Computed values

Formula, Space group, Method, Result
Sn₃TeSe₃, P2₁/m, r2SCAN+rVV10, minimum tin–selenium bond distance d_min 2.72 angstrom; minimum tin–tellurium bond distance d_min 2.99 angstrom
Ni₃RhS₆, R3, r2SCAN, minimum nickel–sulfur bond distance d_min 2.28 angstrom; minimum rhodium–sulfur bond distance d_min 2.33 angstrom
V2O3F2, P-1, r2SCAN+U, minimum vanadium–oxygen bond distance d_min 1.67 angstrom; minimum vanadium–fluorine bond distance d_min 1.91 angstrom
C₁₈H₁₇NO₃S, P1̄, r2SCAN+rVV10, minimum hydrogen–nitrogen bond distance d_min 1.03 angstrom; minimum carbon–hydrogen bond distance d_min 1.08 angstrom; minimum carbon–oxygen bond distance d_min 1.24 angstrom; distance between nearest carbon atoms 1.36 angstrom; minimum carbon–nitrogen bond distance d_min 1.38 angstrom; minimum carbon–sulfur bond distance d_min 1.75 angstrom
Rb₂VOF₅, I4mm, r2SCAN, minimum vanadium–oxygen bond distance d_min 1.61 angstrom; minimum vanadium–fluorine bond distance d_min 1.84 angstrom; minimum rubidium–fluorine bond distance d_min 2.99 angstrom
BiCrHfO₆, P4₂nm, r2SCAN+U, minimum chromium–oxygen bond distance d_min 1.99 angstrom; minimum hafnium–oxygen bond distance d_min 2.06 angstrom; minimum bismuth–oxygen bond distance d_min 2.10 angstrom
CsNpPuCl₆, P3̄1c, r2SCAN+U, minimum neptunium–chlorine bond distance d_min 2.77 angstrom; minimum plutonium–chlorine bond distance d_min 2.86 angstrom; minimum cesium–chlorine bond distance d_min 3.52 angstrom
PuSi, Pnma, r2SCAN, distance between nearest silicon atoms 2.42 angstrom; minimum plutonium–silicon bond distance d_min 3.01 angstrom
Ba₂Pd₃In₆, P6̄2m, r2SCAN, minimum palladium–indium bond distance d_min 2.73 angstrom; minimum barium–indium bond distance d_min 3.49 angstrom
LaY2Sb3, Immm, r2SCAN+rVV10, minimum yttrium–antimony bond distance d_min 3.10 angstrom; minimum lanthanum–antimony bond distance d_min 3.16 angstrom
Rb₂Pu₂ZrSe₆, C2/m, r2SCAN+rVV10, minimum zirconium–selenium bond distance d_min 2.72 angstrom; minimum plutonium–selenium bond distance d_min 2.91 angstrom; minimum rubidium–selenium bond distance d_min 3.40 angstrom
Ti₂V₄As₃N₃, C2/c, r2SCAN, minimum vanadium–nitrogen bond distance d_min 2.07 angstrom; minimum titanium–nitrogen bond distance d_min 2.10 angstrom; minimum vanadium–arsenic bond distance d_min 2.56 angstrom
La₆Co₂Sn, C2/m, r2SCAN, minimum lanthanum–cobalt bond distance d_min 2.24 angstrom; distance between nearest lanthanum atoms 2.98 angstrom; minimum lanthanum–tin bond distance d_min 3.30 angstrom
RbNiCoCl₆, P312, r2SCAN+U+rVV10, minimum cobalt–chlorine bond distance d_min 2.27 angstrom; minimum nickel–chlorine bond distance d_min 2.39 angstrom; minimum rubidium–chlorine bond distance d_min 3.22 angstrom
KMnAmWO₆, P2₁, r2SCAN+U, minimum tungsten–oxygen bond distance d_min 1.84 angstrom; minimum manganese–oxygen bond distance d_min 2.12 angstrom; minimum americium–oxygen bond distance d_min 2.40 angstrom; minimum potassium–oxygen bond distance d_min 2.59 angstrom
La₃Pt₂, R3̄, r2SCAN, minimum lanthanum–platinum bond distance d_min 2.99 angstrom
AgPdP₂O₇, C2, r2SCAN, minimum phosphorus–oxygen bond distance d_min 1.50 angstrom; minimum palladium–oxygen bond distance d_min 2.12 angstrom; minimum silver–oxygen bond distance d_min 2.20 angstrom
Sr₃Cu₂P₄, C2/m, r2SCAN, minimum copper–phosphorus bond distance d_min 2.27 angstrom; minimum strontium–phosphorus bond distance d_min 3.02 angstrom
KCu₂AsBr₆, R3̄, r2SCAN+rVV10, minimum copper–bromine bond distance d_min 2.34 angstrom; minimum arsenic–bromine bond distance d_min 2.67 angstrom; minimum potassium–bromine bond distance d_min 3.19 angstrom
KMgNiAtO₆, P312, r2SCAN+U, minimum astatine–oxygen bond distance d_min 2.01 angstrom; minimum magnesium–oxygen bond distance d_min 2.09 angstrom; minimum nickel–oxygen bond distance d_min 2.09 angstrom; minimum potassium–oxygen bond distance d_min 2.85 angstrom
CaSnS₃, R3̄, r2SCAN, minimum tin–sulfur bond distance d_min 2.55 angstrom; minimum calcium–sulfur bond distance d_min 2.77 angstrom
LaHfGa, P4/nmm, r2SCAN, minimum hafnium–gallium bond distance d_min 2.85 angstrom; minimum lanthanum–gallium bond distance d_min 3.28 angstrom
Fe6AlSi, P4/mmm, r2SCAN, distance between nearest iron atoms 2.53 angstrom; minimum iron–silicon bond distance d_min 2.53 angstrom; minimum iron–aluminum bond distance d_min 2.55 angstrom
Tm₃Cu₄Sn₄, C2/m, r2SCAN, minimum copper–tin bond distance d_min 2.59 angstrom; minimum thulium–copper bond distance d_min 3.01 angstrom; minimum thulium–tin bond distance d_min 3.01 angstrom